Calculations on MgAs<sub>2</sub>O<sub>6</sub> [P-31m] with hybrid DFT (HSE06) yield an atomic volume of 9.9 Å³ per atom.
Calculations on Rh<sub>Nb</sub> in 2H-niobium disulphide (1 in every 8 substituted) with r2SCAN+D3(BJ) (remark: doubtful: it includes the strain energy of another functional's geometry) yield a substitution energy E<sub>sub</sub> of 1.82 eV.
Calculations on Zn<sub>2</sub>VO<sub>4</sub> (1 0 0) [C2/m] (thickness t = 10.2 Å) with DFT (PBEsol) yield a largest atomic spin magnetic moment of 0.841 μB.
With revTPSS, we obtain for MgPbSnSe<sub>3</sub> (11-20) [P3m1] (thickness t = 4.1 Å) a theoretical E<sub>g</sub> (direct) of 2.163 eV.
With DFT (PBEsol), we obtain for neutral v<sub>Ni</sub> (site 5 of 7) in CoPdNi<sub>14</sub> [Amm2] (calculated in a cell of 48 atoms) an electronic density of states near the Fermi level (within about 0.4 eV) of 1.499 states/eV per atom, a spin polarisation in the vicinity of the Fermi level of -67.42 %, a total spin moment m<sub>s</sub> of the cell of 32.42 μB and a largest atomic spin magnetic moment of 1.849 μB.
Calculations on Pd<sub>8</sub>Au<sub>2</sub>Te [C2/m] with DFT (PBEsol) yield an atomic volume of 15.5 Å³ per atom.
With DFT (r2SCAN), we obtain for TiIrAu (1 0 0) [C2/m] (thickness t = 13.1 Å) a surface energy per unit area of 1.96 J m-2.
With rVV10, we obtain for neutral v<sub>Fe</sub> (10-fold site) in iron germanium telluride [P6<sub>3</sub>/mmc] (calculated in a cell of 36 atoms) an electronic density of states near the Fermi level (within about 0.4 eV) of 0.825 states/eV per atom, a spin polarisation in the vicinity of the Fermi level of -18.04 %, a total spin moment m<sub>s</sub> of the cell of 33.69 μB and a largest atomic spin magnetic moment of 2.594 μB.
Calculations on Al<sub>3</sub>PAs<sub>2</sub> (1 0 0) [I-4m2] (thickness t = 7.9 Å) with DFT (r2SCAN) yield an electron affinity χ of 4.28 eV.
Calculations on LiScPdSn [F-43m] with WC (remark: doubtful: it includes the strain energy of another functional's geometry) yield a formation energy of -0.84 eV per atom.
Calculations on Tl<sub>2</sub>Pb<sub>2</sub>Se<sub>3</sub> (1 1 0) [C2/m] (thickness t = 8.2 Å) with DFT (r2SCAN) yield a theoretical VBM–CBM gap of 1.49 eV.
With PET-MAD-S 1.6 (machine-learned potential), we obtain for Lu<sub>La</sub> in La<sub>2</sub>NiCuGe<sub>2</sub> [P-6m2] (1 in every 8 substituted) a substitution energy E<sub>sub</sub> of 0.37 eV.
With DFT (PBEsol), we obtain for Li substituting for Cu (site 2 of 3) in AuCu2Sn [Amm2] (25% Li) an electronic density of states near the Fermi level (within about 0.4 eV) of 0.269 states/eV per atom.
Calculations on neutral v<sub>Si</sub> (site 1 of 2) in strontium disilicide [R-3m] (Si-rich case, periodic cell with 24 atoms) with r2SCAN+SOC (remark: doubtful: it includes the strain energy of another functional's geometry) yield an energy of formation of 2.40 eV.
With r2SCAN+rVV10, we obtain for IrCo<sub>2</sub>Ga (1 1 0) [F-43m] (thickness t = 6.2 Å) an electron work function of 4.94 eV.
Calculations on Fe<sub>Ni</sub> in NiBiF<sub>5</sub> [C2/c] (1 in every 4 substituted) with BEEF-vdW (remark: not the ground state) yield a total spin moment m<sub>s</sub> of the cell of 10 μB and a largest atomic spin magnetic moment of 3.785 μB.
Calculations on Cs<sub>2</sub>Br<sub>2</sub>ClF<sub>3</sub> [P3m1] with r2SCAN+D4 (remark: doubtful: it includes the strain energy of another functional's geometry) yield a ΔE<sub>mix</sub> vs. P63/mmc CsBrF<sub>2</sub> and P63/mmc CsBrCl<sub>2</sub> of 5.790 meV/atom.
Calculations on CaNi<sub>2</sub> (10-10) [P6<sub>3</sub>/mmc] (thickness t = 4.3 Å) with HSE03 yield an electronic density of states near the Fermi level (within about 0.2 eV) of 0.318 states/eV per atom, a spin polarisation in the vicinity of the Fermi level of -9.10 % and a largest atomic spin magnetic moment of 0.914 μB.
With SCAN, we obtain for neutral v<sub>B</sub> (site 1 of 2) in YbAl<sub>3</sub>B<sub>4</sub>O<sub>12</sub> [R32] (calculated in a cell of 40 atoms) (remark: 4f moments left out) a total spin moment m<sub>s</sub> of the cell of 3 μB and a largest atomic spin magnetic moment of 0.791 μB.
Calculations on the (001) surface of BaPdZn2 [Cmcm] (7.6 Å film) with hybrid DFT (HSE06) (remark: doubtful: it includes the strain energy of another functional's geometry) yield a surface energy per unit area of 0.66 J m-2.
Calculations on Cu<sub>Au</sub> in Au<sub>2</sub>In<sub>3</sub>Sb [P-4m2] (1 in every 8 substituted) with DFT (r2SCAN) yield a cell length a of 4.678 Å, a unit-cell parameter c of 6.608 Å, a doped-site bond distance d<sub>avg</sub>, averaged over the 8 nearest neighbours of 2.781 Å and a per-atom volume change ΔV/V<sub>0</sub> of -1.516 %.
Calculations on neutral Rb<sub>i</sub> in Rb<sub>2</sub>KCu<sub>3</sub>As<sub>2</sub> [R-3m] (calculated in a cell of 32 atoms) with hybrid DFT (HSE06) yield a theoretical widest DOS gap near the Fermi level E<sub>F</sub> of 1.954 eV and a theoretical gap between the highest occupied and lowest unoccupied levels of 0.000 eV.
With r2SCAN+SOC, we obtain for BaRuIrAs<sub>2</sub> (1 0 0) [I-4m2] (thickness t = 8.2 Å) an electron work function of 3.87 eV.
Calculations on Re<sub>Nb</sub> in monoclinic aluminium niobate [C2/m] (1 in every 6 substituted) with EV93 yield a total spin moment m<sub>s</sub> of the cell of 2.002 μB and a largest atomic spin magnetic moment of 1.492 μB.
Calculations on Zr<sub>3</sub>N<sub>2</sub> [R-3c] with DFT (r2SCAN) yield an electronic density of states near the Fermi level (within about 0.4 eV) of 0.473 states/eV per atom.
Calculations on the (100) surface of Sb2OS2 [Cmc21] (5.8 Å film) with DFT (r2SCAN) yield a surface energy per unit area of 0.40 J m-2.
With hybrid DFT (HSE06), we obtain for CaMg<sub>2</sub>Pt<sub>9</sub> [R-3m] an electronic density of states near the Fermi level (within about 0.4 eV) of 0.480 states/eV per atom.
With GW (G0W0@PBEsol), we obtain for Ge<sub>3</sub>Bi<sub>10</sub>Se<sub>2</sub>Te<sub>21</sub> [P3] (two dopants in close proximity) a theoretical widest DOS gap near the Fermi level E<sub>F</sub> of 0.523 eV and a theoretical gap between the highest occupied and lowest unoccupied levels of 0.523 eV.
Calculations on ScFeGe [I4/mmm] with SevenNet-0 (machine-learned potential) (remark: doubtful: it relaxed to a cell whose proportions differ from the given one's by over 8%) yield a formation energy of -0.65 eV per atom.
With DFT (r2SCAN), we obtain for FeAl<sub>6</sub>Si<sub>2</sub> (10-10) [P-62m] (thickness t = 5.8 Å) an average distance from each atom to its closest neighbor of 2.498 Å, a geometric slab thickness excluding atomic radii of 4.107 Å and a shortest interatomic distance of 2.453 Å.
With PET-OMat-S (machine-learned potential), we obtain for Bi<sub>3</sub>PS<sub>3</sub> [P2<sub>1</sub>/m] a formation energy of -0.18 eV per atom.
Calculations on sodium rhodium fluoride (NaRhF6) [Fm-3m] with DFT (r2SCAN) yield an atomic volume of 17.5 Å³ per atom.